[r2SCAN+rVV10] rhombohedral CeK3Te8U3 [R-3m]: magnetization = 0.18 T, spin polarization P at the Fermi energy = 100 %
[r²SCAN] tetragonal Cu12Sr [I4/mmm]: nearest-neighbour Cu–Cu distance = 2.40 angstrom, shortest Sr–Cu bond length = 3.05 angstrom
[r²SCAN] LiInNb3Cl9 [P-1]: ΔE_hull = 0.0 meV atom⁻¹, cohesive energy = 4.06 eV per atom, ρ_calc = 3.65 g/cm^3
[r2SCAN+rVV10] monoclinic C10H10F4N3NbO [Cc]: average volume per atom = 9.7 Å³/atom
[r²SCAN] orthorhombic FeIr2Sr2 [Immm]: density of states at the Fermi level = 0.47 per eV per atom
[HSE] monoclinic AgC4Mg3O12 [C2]: calculated band gap = 1.49 eV
[r2SCAN+rVV10] triclinic C15H13AgN8O3 [P-1]: number of electrons in occupied 2p states per N atom = 3.0, DOS-weighted average of E − E_VBM over occupied N 2p states = -5.29 eV, number of electrons in occupied 1s states per H atom = 0.7, DOS-weighted average of E − E_VBM over occupied H 1s states = -6.01 eV
[r2SCAN+rVV10] monoclinic SnTe3Y [C2/m]: interband part of Im ε(ω) at a photon energy of 3 eV = 15, interband part of Im ε(ω) at a photon energy of 5 eV = 8.3
[HSE] monoclinic O6Se2Y [P21/c]: calculated minimum direct energy gap = 1.48 eV
[r²SCAN] hexagonal Ce3GeNaS7 [P63]: Ce magnetic moment = 0.99 Bohr magnetons
[r²SCAN] La2Ag3Au2 [C2/m]: average Bader volume per La atom = 22.3 Å3, average Bader volume per Ag atom = 22.2 Å3, average Bader volume per Au atom = 26.0 Å3
[r²SCAN] rhombohedral FeTe6Ti3 [R-3]: unsigned on-site spin magnetic moment (Fe, w/ SOC) = 3.27 Bohr magnetons, unsigned on-site spin magnetic moment (Ti, w/ SOC) = 0.58 Bohr magnetons, spin contribution to the total magnetic moment with SOC = 1.86 μB per formula unit
[r²SCAN] ZrTi6Sn6 [P6/mmm]: number of electrons in occupied 5p states per Sn atom = 2.9, centre of gravity of the occupied Sn 5p states with respect to the Fermi energy = -2.66 eV
[r²SCAN] trigonal ClH2N3Sr6 [P-3m1]: energy offset between the first and second valence bands = 0.00 eV
[r2SCAN+SOC] tetragonal Al4CuFe3 [P4/mmm]: Cu orbital moment for magnetization along the c axis = 0.002 Bohr magnetons, μ_orb of Cu (spins ∥ a) = 0.004 Bohr magnetons
[r²SCAN] NaBa3Ir2O9 [P63/mmc]: calculated minimum direct energy gap = 0.44 eV, calculated band gap with SOC = 0.20 eV
[r²SCAN] MgZr2Ir2 [Immm]: density of states at the Fermi level = 0.72 per eV per atom
[r2SCAN+U] monoclinic Mn2O7V2 [P21/c]: average net Bader charge per Mn atom = 1.63 e, average net Bader charge per V atom = 2.30 e, average net Bader charge per O atom = -1.12 e
[HSE] rhombohedral BaF6Tc [R-3]: calculated minimum direct energy gap = 5.80 eV
[r²SCAN] Cu6AuIn [P-6m2]: bulk elastic modulus = 143 GPa
[r²SCAN] tetragonal Au2CaSi2 [I4/mmm]: average net Bader charge per Ca atom = 1.44 e, average net Bader charge per Au atom = -0.89 e, average net Bader charge per Si atom = 0.17 e
[r²SCAN] orthorhombic Nb3P2 [Pnma]: Re(ε) at 633 nm = 2.7, imaginary permittivity ε″ at 633 nm = 23
[r²SCAN] monoclinic N6PuSr3Th2 [C2/m]: electron effective mass = 1.80 m₀
[r²SCAN] tetragonal CuPd6Sb [P4/mmm]: average net Bader charge per Pd atom = -0.16 e, average net Bader charge per Cu atom = 0.29 e, average net Bader charge per Sb atom = 0.70 e
[r²SCAN] hexagonal LaRu3Si2 [P6/mmm]: electric field gradient (EFG) Vzz at lanthanum nuclei = 29.4 ×10²¹ V/m², asymmetry parameter of the electric field gradient at La = 0.00, absolute value of eQV_zz/h at the lanthanum nucleus = 147 MHz, highest La NQR frequency = 31.4 MHz, electric field gradient (EFG) Vzz at ruthenium nuclei = 7.48 ×10²¹ V/m², asymmetry parameter of the electric field gradient at Ru = 0.82
[r2SCAN+rVV10] monoclinic Br6K2SnTl [P21/c]: Tl 6s projected DOS at the Fermi level (states/eV per Tl atom) = 0.034, Tl 6p projected DOS at the Fermi level (states/eV per Tl atom) = 0.067, Sn 5s projected DOS at the Fermi level (states/eV per Sn atom) = 0.56, Sn 5p projected DOS at the Fermi level (states/eV per Sn atom) = 0.005, Br 4p projected DOS at the Fermi level (states/eV per Br atom) = 0.16
[r²SCAN] orthorhombic Ga2IrY [Cmcm], Mössbauer signal from 193Ir nuclei: isomer shift at Ir nuclei with respect to a metallic Ir absorber = 0.50 mm/s
[r2SCAN+rVV10] monoclinic C10H8Br2Cl2CuN2 [P21/c]: electron DOS effective mass = 17 m₀, conduction band effective density of states Nc at 300 K = 1.8e+21 cm⁻³, energy offset of the next same-spin conduction band = 0.00 eV, valence band DOS mass = 15 m₀, NV (300 K) = 1.4e+21 cm⁻³, energy separation to the next valence band of the same spin = 0.00 eV
[r2SCAN+rVV10] monoclinic C12H18N2S4 [P21/c]: number of electrons in occupied 2p states per C atom = 2.9, DOS-weighted average of E − E_VBM over occupied C 2p states = -5.05 eV, number of electrons in occupied 1s states per H atom = 0.7, DOS-weighted average of E − E_VBM over occupied H 1s states = -5.36 eV, number of electrons in occupied 2p states per N atom = 3.7, DOS-weighted average of E − E_VBM over occupied N 2p states = -3.20 eV
[r²SCAN] Nb2CrSi6 [C222]: relative change in magnetic moment per unit volumetric strain, (dM/M)/(dV/V) = 4.27, bulk modulus = 169 GPa
[r2SCAN+U] tetragonal CoF4Rb2 [I4/mmm]: mean Co spin magnetic moment including the spin polarization it induces = 3 Bohr magnetons
[r²SCAN] monoclinic C5Ca2Ni3Sr2 [C2/m]: solar absorptance of an opaque sample = 63 %, T_vis of a 10 nm film = 45 %, hyperbolic bandwidth = 0.00 eV, average imaginary part of the interband relative permittivity (800–2500 nm) = 13